DFT results

interstitial Pt in amorphous W<sub>64</sub>B<sub>20</sub>N<sub>16</sub> (initial guess: largest voids, structure relaxed, mean across sites) was studied in DFT (r2SCAN) (remark: a learned potential made the glass), where its atoms-in-molecules (AIM) charge on Pt in its relaxed site equals -1.07 e, its volume of the Bader basin of Pt at its resting site equals 18.4 Å3, its magnetic moment on Pt at its relaxed site equals 0 μ_B and its nearest-neighbor distance of Pt in the relaxed structure equals 2.21 angstrom.

Within DFT (r2SCAN), Pt on C's site in HfC [Fm-3m] is found to have a QTAIM atomic charge q(Pt) of -1.46 e, an atomic magnetic moment of platinum of 0 μ_B, a relaxation volume ΔV<sub>rel</sub> of 17.0 Å3 and a shortest Pt-Hf interatomic distance of 2.53 angstrom.

interstitial Pt in amorphous Zr<sub>41</sub>Si<sub>11</sub>N<sub>48</sub> (initial guess: largest voids, structure relaxed, mean across sites) was studied in DFT (r2SCAN) (remark: a learned potential made the glass), where its atoms-in-molecules (AIM) charge on Pt in its relaxed site equals -1.44 e, its volume of the Bader basin of Pt at its resting site equals 25.9 Å3, its magnetic moment on Pt at its relaxed site equals 0 μ_B and its nearest-neighbor distance of Pt in the relaxed structure equals 2.38 angstrom.

a single Pt atom inserted into an amorphous SiN:H network with 20 at.% H (defect charge 0, ensemble average over cells) was studied in DFT (r2SCAN) (remark: the glass is a bond-switching model), where its q<sub>Bader</sub>(Pt) at the starting point of migration equals -0.83 e, its total magnetic moment in the initial state of migration equals 0.0 μ_B, its NN distance of Pt (initial state, IS, of the migration path) equals 1.69 angstrom and its elastic strain energy of the glass network at the start of migration equals 3.35 eV.

Pt migration by the vacancy mechanism in Re [P63/mmc] (on Re's site, paired with a vacancy of Re) was studied in DFT (r2SCAN), where its Bader charge of Pt in the lowest-energy configuration equals -0.88 e, its local magnetic moment on Pt in the most stable configuration equals 0 μ_B, its relaxation volume in the lowest-energy state equals -4.9 Å3 and its nearest platinum-rhenium separation in the lowest-energy state equals 2.73 angstrom.

an extra Pt atom in amorphous Ti35Al15N50 (relaxed from the largest voids, mean over sites) was studied in DFT (r2SCAN) (remark: a learned potential made the glass), where its q<sub>Bader</sub>(Pt) at the lowest-barrier saddle point equals -1.79 e, its Bader volume of Pt at the saddle point of the lowest-barrier hop equals 28.2 Å3, its Pt magnetic moment at the saddle point of the easiest hop equals 0 μ_B and its nearest-neighbour distance of Pt at the saddle point of the lowest-barrier hop equals 2.30 angstrom.

Migration of the Pt interstitial in Mo<sub>2</sub>N (dimolybdenum nitride) [I4<sub>1</sub>/amd, #141] was studied in DFT (r2SCAN), where its Bader charge of Pt in the lowest-energy configuration equals -0.97 e, its local magnetic moment on Pt in the most stable configuration equals 0 μ_B, its relaxation volume in the lowest-energy state equals 21.9 Å3, its nearest platinum-molybdenum separation in the lowest-energy state equals 2.37 angstrom and its nearest platinum-nitrogen separation in the lowest-energy state equals 2.83 angstrom.

Within DFT (r2SCAN), Pt on Al's site in AuAl2 [Fm-3m] is found to have a QTAIM atomic charge q(Pt) of -1.05 e, an atomic magnetic moment of platinum of 0 μ_B, a relaxation volume ΔV<sub>rel</sub> of 1.0 Å3, a shortest Pt-Au interatomic distance of 2.77 angstrom and a shortest Pt-Al interatomic distance of 2.87 angstrom.